Computed values

crystal  symmetry  method  D_calc [g/cm3]  signed distance to the hull of all other phases (positive above) [meV per atom]  E_coh [eV atom⁻¹]
trigonal HgGaIO6  P312  r2SCAN+rVV10  7.35  -27  3.36